Cs2BaNpO5 (space group Immm)
functional: r2SCAN
nearest-neighbour Np–O distance: 2.02 angstrom
nearest-neighbour Ba–O distance: 3.02 angstrom
nearest-neighbour Cs–O distance: 3.04 angstrom